Formula & Case & Theory & Remark & Calculated pre-kick E_gap of the slab [eV] \\
\hline
H-passivated Si(111) (initially one H per top-layer Si) with HF added at a coverage of 3.5 nm⁻² & recoil ejection of H from the surface, H recoil perpendicular to and away from the surface, outermost site, 1 H–Si surface bond, cell area 1.15 nm², 0 K & r²SCAN & on a coarse k-mesh that may miss the band edges & 1.59 \\